{"formula": "F2 on TiN(111) with the next N layer replaced by a full layer of O", "case": "non-dissociative adsorption, θ = 1.08 nm⁻²", "xc": "r2SCAN+rVV10", "remark": "not checked against measurements; a lower site may have been missed; an idealized termination; at best metastable, as a reacted form is lower in r2SCAN+rVV10", "adsorption energy (negative if bound) [eV]": -0.15}
{"formula": "surface-hydroxylated m-HfO2(-111) (2.3 OH_t and 2.3 OH_br per nm²)", "case": "Cl atom (bonded to B; accepting an H bond from O) of intact adsorbed BCl3, adsorbate coverage of 0.76 per nm²", "xc": "HSE06 ΔSCF on r2SCAN+rVV10 geometries", "remark": "its lab check passed, but had no case like this; a bond of the surface opens", "EB(Cl 2p3/2) (adsorbate-free surface E_vac = 0, calibrated to one experimental line) [eV]": 204.33}
{"formula": "L12 ScPd3", "sg": "#221", "xc": "RPBE + Boltzmann transport with electron-phonon scattering", "remark": "the same calculation in r2SCAN missed its lab check on Hall coefficients for a constant mean free path", "ordinary Hall coefficient R0 in the weak-field limit at 295 K (negative for electron-like carriers) [×10⁻¹⁰ m³/C]": 0.416, "μ_Hall (T = 295 K, e-ph scattering only) [cm² V⁻¹ s⁻¹]": 3.3}
{"formula": "zinc-blende SiGe", "case": "fluorine interstitial, an ordered alloy, charge +1, atom: Si with 1 F at 1.69 Å and 3 Ge at 2.37 Å, 1.7 Å from the defect", "xc": "r2SCAN ΔSCF", "remark": "such values missed their lab check; metastable, as the same atoms form a lower defect; one k-point can split like atoms by about 0.3 eV; the frozen core may make Si's shifts 10 to 20% too large", "ΔBE(Si 2p) vs. defect-free bulk [eV]": 1.36, "initial-state term of ΔEB(Si 2p) (defective minus perfect crystal) [eV]": 1.13, "screening contribution to the Si 2p binding-energy shift with respect to the pristine crystal [eV]": 0.23}
{"formula": "capture of a free electron by vapor-phase Si(CF3)2 with dissociation to Si(CF3)⁻ + CF3", "xc": "B2GP-PLYP-D3(BJ)//ωB97X-D3(BJ)", "remark": "not checked against measurements", "thermochemical threshold at 0 K [eV]": 1.05}
{"formula": "TiC(100)-supported Co_3 cluster (bare support)", "case": "adsorption only, no surface reaction", "xc": "r2SCAN+rVV10", "remark": "this method missed its lab check; its magnetic state differs between methods", "energy of the heaped or upright form less the flat-lying form [eV]": 1.76}
{"formula": "rhombohedral perovskite LaAlO3", "case": "substitutional copper impurity at the aluminum site, lowest-energy configuration for each charge state", "xc": "r2SCAN meta-GGA", "remark": "rough, as the host's stress is far from linear; the supercell may bias an open shell's anisotropy; not checked against measurements", "strain derivative of the formation energy in charge state 0 under tensile biaxial strain in the (001) plane [meV/%]": -89, "formation energy change per unit tensile strain under [100] uniaxial stress, defect charge 0 [meV/%]": -20}
{"formula": "the reaction Nb(CH3)3Cl2* → Nb(CH2)(CH3)2Cl2* + H* on Si-terminated NbSi2(10-12)", "xc": "RPBE//rev-vdW-DF2", "remark": "the barrier may be too low, as DFT didn't follow the whole path; the reactant is unbound in this method, so this means little", "ETS − EIS, with the adsorbed reactant as initial state [eV]": 0.51}
{"formula": "a shorted capacitor of polar (Pca21) Hf0.5Zr0.5O2 (001) between Ir(110) electrodes", "case": "8 cation planes thick, ordered alloy, fcc Ir strained to fit the film, abrupt single-domain model, polarization counted from cubic fluorite, polarized from bottom to top, with one O vacancy in the outermost layer at the bottom interface, one per 79 Å², neutral cell, planes counted from the interface that the polarization points away from", "xc": "r2SCAN+rVV10", "remark": "not checked against measurements", "layer-resolved density of states at EF for cation layer 7 [per eV per cation]": 0.0051, "layer-resolved density of states at EF for cation layer 8 [per eV per cation]": 0.094}
{"formula": "unimolecular decomposition of PbCl2(g) to PbCl(g) and Cl(g)", "xc": "CCSD(T)//ωB97X-D3(BJ)", "remark": "not checked against measurements", "bond dissociation energy at 0 K [eV]": 3.36}
{"formula": "amorphous Ta2O5 with 4.7 OH per 100 Å² of surface", "case": "reaction O-[C4H12NSi]* + Ru(EtCp)2 → O-Ru(EtCp)* + [C4H12NSi]EtCp (Ru(EtCp)2 = bis(ethylcyclopentadienyl)ruthenium) at a full inhibitor layer of bis(dimethylamino)dimethylsilane (bound by SiMe2(NMe2)2 + H* → SiC4H12N* + C2H7N; 3.1 per nm²), surface cell area 1.27 nm², p = 10 Pa", "xc": "transition-state theory on r2SCAN+rVV10", "remark": "not checked against measurements; from a constrained structure, not a true saddle; one patch of a glass that a learned potential made; the slab has a lower form; with estimated vibrations", "Arrhenius activation energy of the reaction from the adsorbed state at 250 °C [eV]": 5.78, "log10 of the prefactor of the reaction from the adsorbed state in s⁻¹ at 250 °C": 12.0, "log10(k/s⁻¹) from the adsorbed state at 250 °C": -43.7, "log10 of the reactive sticking probability at 250 °C": -56.9}
{"formula": "diamond-cubic Ge", "sg": "Fd-3m", "case": "Sb on Ge's site next to interstitial H, at the measured lattice, charge 0, C3v symmetry, local vibrational mode: the highest of 2, mainly a stretch of Ge-H", "xc": "r2SCAN meta-GGA", "remark": "the cell may be too small", "v = 0 → 1 transition wavenumber in this mode's one-dimensional anharmonic potential [cm⁻¹]": 1643, "first overtone ν02 (anharmonic) [cm⁻¹]": 3202, "anharmonic fundamental frequency with H replaced by D [cm⁻¹]": 1185, "hydrogen-to-deuterium ratio of anharmonic vibrational wavenumbers": 1.387, "relative anharmonic correction to the harmonic frequency [%]": -5.0}
{"formula": "Pt5AgSi", "sg": "P4/mmm", "case": "averaged over orientations, single crystal with fully diffuse surfaces", "xc": "PBEsol + a Boltzmann size-effect model", "remark": "not checked against measurements; its bulk resistivity comes from a calculation that missed its lab check", "resistivity at 295 K for a film thickness of 5 nm [μΩ·cm]": 21.2, "resistivity at 295 K for a film thickness of 10 nm [μΩ·cm]": 17.0, "resistivity at 295 K for a film thickness of 20 nm [μΩ·cm]": 14.8, "resistivity at 295 K for a film thickness of 50 nm [μΩ·cm]": 13.5}
{"formula": "the reaction MoCp2Cl2* + SiH3* → MoCp2Cl* + SiH3Cl* on Mo(110)", "xc": "rev-vdW-DF2", "remark": "this method missed its lab check; the barrier may be far too high, as the path may not begin at the reactant's lowest pose; only an estimate, as no saddle converged", "activation energy Ea (reference: reactants adsorbed separately) [eV]": 1.76}
{"formula": "HfZrO4", "sg": "#7", "case": "aluminum–carbon complex (Al_Hf–C_O), polar orthorhombic polymorph, (001) planes occupied alternately by hafnium and zirconium, defect of net charge +3 at the oxygen position 2.04 to 2.13 Å from 2 Hf and 2.17 Å from 1 Zr", "xc": "r2SCAN meta-GGA", "Bader charge on a single O atom at 3.8 Å from the defect centre [e]": -1.36, "Bader charge on a single O atom at 3.9 Å from the defect centre [e]": -1.32, "Bader charge on a single O atom at 5.2 Å from the defect centre [e]": -1.33, "Bader charge on a single Zr atom at 6.0 Å from the defect centre [e]": 2.68}
{"formula": "the aqueous cleavage of the Si-O bond of Si(OH)3-OH by HF", "case": "3 further explicit waters, etchant at 1 mol/L, associative path", "xc": "ωB97M-V/C-PCM//B3LYP-D4", "remark": "this method missed its lab check", "Gibbs free energy barrier at 25 °C (largest rise from the reactants or any preceding minimum) [kJ/mol]": 70.6, "per-bond log10 TST rate (rate in s⁻¹) for 1 M etchant at T = 25 °C": 0.4}
{"formula": "an isolated pair of neutral Sr and Ru atoms", "case": "lowest electronic state found, positive if the Ru end is positive", "xc": "scalar-relativistic r2SCAN", "dipole moment at R = 0.8 Å [D]": -0.35, "dipole moment at R = 0.9 Å [D]": -0.57, "dipole moment at R = 1 Å [D]": 0.24, "dipole moment at R = 1.1 Å [D]": 0.70, "dipole moment at R = 1.2 Å [D]": 0.65, "dipole moment at R = 1.3 Å [D]": 0.26}
{"formula": "wurtzite AlN", "sg": "#186", "case": "substitutional zirconium impurity at the aluminum site, q = +1, defect density 1×10²⁰ cm⁻³, without phonon-carrier scattering, orientational average", "xc": "PBEsol (partly with r2SCAN force constants) + T-matrix and Boltzmann transport", "remark": "the same calculation in r2SCAN missed its lab check on dopants that give free carriers; the defect's scattering is probably a little low", "κL (300 K, boundary MFP 20 nm) [W m⁻¹ K⁻¹]": 28.1, "κL (300 K, boundary MFP 100 nm) [W m⁻¹ K⁻¹]": 56.7, "κL (300 K, boundary MFP 1000 nm) [W m⁻¹ K⁻¹]": 87.1}
{"formula": "4-layer WSe2 nanosheet in an AbA-BcB-CaC-BcB arrangement", "case": "stacking listed bottom to top, anions in uppercase", "xc": "HSE06-D3(BJ) on r2SCAN+rVV10 geometries", "remark": "not checked against measurements", "electrostatic potential difference (vacuum above minus vacuum below) [mV]": -45.5, "out-of-plane 2D polarization (positive upward) [pC/m]": -0.403}
{"formula": "the gas-phase ligand exchange ZrF4 + Al(C2H5)3 → Zr(C2H5)F3 + Al(C2H5)2F", "xc": "collision-limit rate theory on ωB97M-V//ωB97X-D3(BJ)", "remark": "not checked against measurements; no saddle was found, and the real rate may be far lower; the pair may be trapped as a complex", "log10 k∞ at 100 °C (upper limit, k∞ in cm³ molecule⁻¹ s⁻¹)": -10.2, "log10 k∞ at 200 °C (upper limit, k∞ in cm³ molecule⁻¹ s⁻¹)": -9.8, "log10 k∞ at 300 °C (upper limit, k∞ in cm³ molecule⁻¹ s⁻¹)": -9.7, "log10 k∞ at 400 °C (upper limit, k∞ in cm³ molecule⁻¹ s⁻¹)": -9.6}
{"formula": "bare Ru(0001)", "case": "reaction AlMe3 → AlMe2* + Me* (AlMe3 = trimethylaluminium) at a full inhibitor layer of butanethiol (bound by BuSH → C4H9S* + ½ H2; 5.7 per nm²), 1.57 nm² cell", "xc": "r2SCAN+rVV10", "remark": "the inhibitors move aside, over an unknown barrier", "q_Bader of the reacting Al atom at the transition state [e]": 2.25, "q_Bader of the reacting C atom at the transition state [e]": -0.30}
{"formula": "gaseous IO2⁻", "case": "singlet, anion of: iodine dioxide", "xc": "ωB97X-D3(BJ)", "zero-point vibrational energy [eV]": 0.109}
{"formula": "NH2/NH-terminated amorphous Si3N4 (4.3 NH2/nm², 4.3 NH/nm²)", "case": "reaction N-H* + Ru(EtCp)2 → N-Ru(EtCp)* + EtCpH (Ru(EtCp)2 = bis(ethylcyclopentadienyl)ruthenium) at a full inhibitor layer of dichlorodimethylsilane (bound by SiMe2Cl2 + H* → SiC2H6Cl* + HCl; 2.6 per nm²), 1.16 nm² surface unit cell", "xc": "optB88-vdW//r2SCAN+rVV10", "remark": "not checked against measurements; its edge-sharing tetrahedra may be unusually reactive; one patch of a glass that a learned potential made; the separated products may be too high; the slab has a lower form", "reaction energy to the fully separated products, referenced to the separated reactants [eV]": 1.94}
{"formula": "h-BN", "sg": "#194", "case": "boron–hydrogen complex (B_N–H_i), at the measured lattice, charge +1, Cs symmetry, atom: the defect's B, with 1 H and 3 B as neighbours", "xc": "r2SCAN meta-GGA", "ωE (stiffest axis, all other atoms clamped) [cm⁻¹]": 1026, "Einstein-oscillator wavenumber ν̃_E for one atom vibrating along its second-stiffest axis in an otherwise rigid lattice [cm⁻¹]": 918, "Einstein-oscillator wavenumber ν̃_E for one atom vibrating along its axis of smallest force constant in an otherwise rigid lattice [cm⁻¹]": 419}
{"formula": "gas-phase reaction Ge(iBu)4 → Ge(iBu)3 + iBu", "xc": "a collision-limit estimate on r2SCAN-D4//PBE0-D3(BJ)", "remark": "not checked against measurements", "log₁₀ of the upper-bound high-pressure-limit rate coefficient in s⁻¹ at 200 °C": -10.2, "log₁₀ of the upper-bound high-pressure-limit rate coefficient in s⁻¹ at 300 °C": -4.5, "log₁₀ of the upper-bound high-pressure-limit rate coefficient in s⁻¹ at 400 °C": -0.5}
{"formula": "ferroelectric orthorhombic ZrO2", "case": "ruthenium interstitial", "xc": "DD-RSH-CAM", "remark": "a lower state may be missing; less sure for a partly filled d or f shell; this method missed its lab check", "transition level (+3/+4) above Ev [eV]": 1.79, "transition level (+3/+4) below Ec [eV]": 4.68, "triple donor level (+2/+3) above Ev [eV]": 2.45, "triple donor level (+2/+3) below Ec [eV]": 4.01, "transition level (0/+2) above Ev [eV]": 4.42, "transition level (0/+2) below Ec [eV]": 2.05}
{"formula": "reaction Mo(N(CH3)2)4* → Mo(CH3NCH2)(N(CH3)2)3* + H* on Si-terminated tetragonal MoSi2(112)", "xc": "RPBE//rev-vdW-DF2", "ETS relative to the gas-phase reactant [eV]": 1.52}
{"formula": "clean W(110)", "case": "reaction [C5H14NSi]* + Mo(MeCp)(CO)2(NO) → MeCp* + [C5H14NSi]Mo(CO)2(NO)* (Mo(MeCp)(CO)2(NO) = dicarbonyl(methylcyclopentadienyl)(nitrosyl)molybdenum) at a full inhibitor layer of (dimethylamino)trimethylsilane (bound by SiMe3(NMe2) → SiC5H14N* + ½ H2; 2.0 per nm²), 1.48 nm² surface unit cell", "xc": "r2SCAN+rVV10", "remark": "not checked against measurements; from a constrained structure, not a true saddle", "ETS relative to the separated reactants [eV]": 2.86, "activation barrier from the adsorbed state [eV]": 3.44}
{"formula": "an isolated pair of neutral Sb and Bi atoms", "case": "lowest electronic state found", "xc": "scalar-relativistic r2SCAN", "highest occupied molecular orbital (HOMO) energy at r = 0.9 Å [eV]": -2.93, "highest occupied molecular orbital (HOMO) energy at r = 1 Å [eV]": -2.75, "highest occupied molecular orbital (HOMO) energy at r = 1.1 Å [eV]": -3.06, "highest occupied molecular orbital (HOMO) energy at r = 1.2 Å [eV]": -3.48, "highest occupied molecular orbital (HOMO) energy at r = 1.3 Å [eV]": -3.87, "highest occupied molecular orbital (HOMO) energy at r = 1.4 Å [eV]": -4.21}
{"formula": "fully H-covered Si(111) (one terminal H per top Si)", "case": "C atom (in C9H24HfN3; bonded to 3 H and N; one of 3 alike) of the adsorbed product of the step Si-H* + Hf(NEtMe)4 → Si-Hf(NEtMe)3* + HNEtMe, adsorbate coverage of 0.87 per nm²", "xc": "PBEsol ΔSCF on r2SCAN+rVV10 geometries", "remark": "not checked against measurements; the product may have lower forms", "C 1s core-level shift relative to C bonded to 3 H and one N in gas-phase Hf(NEtMe)4 [eV]": -0.12}
{"formula": "reaction NH3 + Si2H6 → SiH3(NH2) + SiH4 in aqueous solution", "case": "in pure water, 1 M undissociated molecules, continuum solvation only", "xc": "LC-ωPBE-D3(BJ)/SMD//B3LYP-D4", "remark": "checked against only a few measurements", "change in Gibbs energy on reaction at 25 °C [kJ/mol]": -33.0}
{"formula": "unimolecular decomposition of GaH2F(g) to GaHF(g) and H(g)", "xc": "CCSD(T)//ωB97X-D3(BJ)", "remark": "not checked against measurements", "bond dissociation energy at 0 K [eV]": 3.38}